Simulation summary

Nb4Tc4H in P4/mmm / r²SCAN / rigidity modulus 113 GPa / modulus of elasticity in tension 294 GPa
VTiSrTl5S8 in P2 / r2SCAN+rVV10 / volumetric mass density 5.76 g cm⁻³ / energy relative to competing phases 32 meV atom⁻¹ / E_coh per atom 4.03 eV/atom
GaLiAs4 in P41, (100) facet / r²SCAN / surface energy per unit area 0.64 J/m2
SF7B in P-4, (101) facet / r2SCAN+rVV10 / surface energy per unit area 0.08 J/m2
Sr3BN3 in P4/mmm, temperature: 900, bands: hse06, carriers: electrons, doping: 19 / AMSET without the carriers' screening of phonons (r2SCAN's bands fitted to HSE06's, with spin-orbit coupling) / electron mobility at 900 K (AMSET) 10 cm2/V·s / AMSET-calculated n-type mobility at 900 K along the axis with the second-highest mobility 8 cm2/V·s / fraction of electron scattering due to polar phonons in the pure crystal at 900 K 99 % / 1/τ_POP (electrons, pure crystal, 900 K) 444.4 per ps / AMSET-calculated mobility at 900 K for an electron concentration of 10¹⁹ cm⁻³ 10 cm2/V·s / electrical conductivity σ calculated with AMSET for 10¹⁹ cm⁻³ electron doping at 900 K 16 S/cm
Bi3TlTe2 in P-3m1 / r2SCAN+rVV10 / net spin moment 0.00 μB per atom
V3(BO3)2 in Pnnm, temperature: 300 / r2SCAN+U (remark: without scattering by spins) / largest eigenvalue of κ_lat (r2SCAN+U, phonon BTE, T = 300 K) 18.80 W/m·K / average κ_L at 300 K without isotope scattering (r2SCAN+U, phonon BTE) 16.99 W/m·K / r2SCAN+U phonon thermal conductivity in the a direction at 300 K from Boltzmann transport theory 16.62 W/m·K / lattice thermal conductivity along the b axis at 300 K (BTE, r2SCAN+U) 18.80 W/m·K / κ_ph ∥ c (300 K, BTE, r2SCAN with Hubbard U) 15.14 W/m·K
Cs3As4OCl6F7 in P1, (1-21) facet / r²SCAN / surface energy per unit area 0.08 J/m2
ZnS in F-43m, temperature: 300 / Boltzmann equation in PET-MAD, on a structure that the potential relaxed and DFT didn't / average lattice thermal conductivity at 300 K from the Boltzmann transport equation with a machine-learned potential 44.33 W/m·K / MLIP-BTE lattice thermal conductivity κ_L in the best-conducting direction at 300 K 44.33 W/m·K / smallest eigenvalue of κ_lat (ML potential, phonon BTE, T = 300 K) 44.33 W/m·K / anisotropy factor κ_lat(max)/κ_lat(min) at T = 300 K from the BTE with MLIP force constants 1.00 / direction-averaged LTC in the isotopically pure limit at 300 K (MLP-based phonon BTE) 50.85 W/m·K / mean frequency-normalised phonon linewidth at 300 K from MLIP-based Boltzmann transport 1.80 %; vs experiment: thermal conductivity = 0.27 W/(cm K) (cubic, 300 K)
Cu2ZnGaSi2P3S3 in P2, (130) surface / r2SCAN+rVV10 (remark: may be polar) / surface energy per unit area 1.00 J/m2
Sn2InCuS4 in P21 / r2SCAN+rVV10 / enthalpy of formation -0.50 eV/atom
CuGeAsTe in P21/c / r2SCAN+rVV10, for the best-conducting or the mean polarisation (remark: above a zero of ε1 at 1.62 eV that is too damped to count) / first plasmon energy E_p (best-conducting or mean polarisation) 16.48 eV